Crystal, Symmetry, Functional, Remark, Result, measured
hexagonal Nb4AlN5, "P63/mmc, no. 194", r²SCAN, -, magnetic moment 0.00 Bohr magnetons per atom, -
monoclinic TbGeSe3, "P21/c, no. 14", r2SCAN+D4, -, density 6.75 g/cc; decomposition energy (negative if stable) 60 meV atom⁻¹, -
trigonal ZrTe2, "P-3m1, no. 164", vdW-DF-cx, -, magnetic moment 0.00 Bohr magnetons per atom, -
cubic AcSCl(111) surface, "F-43m, no. 216", r²SCAN, may be polar, surface energy γ 0.56 J/m2, -
orthorhombic OsRuTe4(010) surface, "P21212, no. 18", r2SCAN+rVV10, -, surface energy γ 1.33 J/m2, -
orthorhombic Mo3Rb2O10, "Pnma, no. 62", r2SCAN+U+rVV10, -, volume per atom 15.2 Å³/atom, -
tetragonal Co4ThCsGe2P2, "P4/mmm, no. 123", r²SCAN, the magnetic order is undecided, magnetic moment 0.47 Bohr magnetons per atom, -
orthorhombic PtYGe(101) surface, "Pnma, no. 62", RPBE, -, E_ads(H) from RPBE -0.36 eV; adsorption energy of CH3 calculated with the RPBE functional 0.77 eV; DFT-RPBE adsorption energy of atomic hydrogen minus that of CH3 -1.12 eV, -
trigonal V7NbTi6S26, "P-3, no. 147", r²SCAN, -, formation enthalpy -1.27 eV per atom, -
Hf7TeO16, Pc, r²SCAN, -, volume per atom 11.8 Å³/atom, -
monoclinic AuAgSe, "C2/m, no. 12", r²SCAN, -, density 9.62 g/cc; decomposition energy (negative if stable) 9 meV atom⁻¹; cohesive energy per atom 3.06 eV per atom, -
monoclinic Tl15Au31NiGeAs4P28, "Pm, no. 6", r²SCAN, -, shear modulus G 25 GPa; E-modulus 67 GPa, -
Ni3W2Si Laves phase, -, r²SCAN, -, bulk modulus 288 GPa, -
rhombohedral Ni3Si2, "R-3m, no. 166", r²SCAN, -, density 6.44 g/cc; decomposition energy (negative if stable) 47 meV atom⁻¹; cohesive energy per atom 5.12 eV per atom; total density of states (TDOS) at EF 0.56 per eV per atom, "Ni3Si2 (orthorhombic, Cmc21): density = 6.71 g/cm³ (calculated from X-ray lattice constants)"
monoclinic Sr2SbAs3O12, "C2/m, no. 12", HSE, -, magnetic moment 0.00 Bohr magnetons per atom, -
Ag3BiSe4, C2/m, r2SCAN+rVV10, -, density 7.76 g/cc; decomposition energy (negative if stable) 27 meV atom⁻¹; cohesive energy per atom 3.05 eV per atom; total density of states (TDOS) at EF 0.37 per eV per atom, -